{"formula": "wurtzite AlN", "case": "palladium on the aluminum site, charge +1, spin 1, about C3v symmetry, nucleus: Al with 4 N at 1.87 to 1.91 Å, 3.02 Å from the atom with the most spin, mean of 3 alike", "xc": "DD-PBE0 on HSE06 geometries", "remark": "the isotropic part lacks core polarization", "a_iso(²⁷Al) [MHz]": -5.00, "²⁷Al dipolar hyperfine coupling b (A_∥ = a_iso + 2b) [MHz]": 0.32}
{"formula": "corundum (Al2O3)", "case": "complex formed by germanium on the aluminum site and yttrium on the aluminum site, charge 0, spin 1/2, about C3 symmetry, nucleus: Al with 6 O at 1.84 to 1.99 Å, 3.49 Å from the atom with the most spin, mean of 3 alike", "xc": "PBEsol on HSE06 geometries", "remark": "this charge is never the stable one; the isotropic part lacks core polarization", "a_iso(²⁷Al) [MHz]": 6.34, "²⁷Al dipolar hyperfine coupling b (A_∥ = a_iso + 2b) [MHz]": 0.75}